DD-PBE0 on HSE06 geometries run on diamond cubic Si, C_i-Ga_Si complex, charge 0, spin 1/2, about C2v symmetry, nucleus: Si with 1 Ga at 2.32 Å and 3 Si at 2.33 to 2.34 Å, 3.51 Å from the atom with the most spin, mean of 2 alike finished: N↑ − N↓ in the atom's Voronoi cell = 0.036 electrons